DFT results

* O at the Σ13 (510)[001] symmetric tilt grain boundary in fcc Cu, most stable site, one solute atom per 0.98 nm²: r²SCAN nearest Cu neighbour distance from the O solute 1.94 Å, O solute charge from Bader analysis -1.15 e, oxygen solute atomic volume from Voronoi analysis 8.9 Å3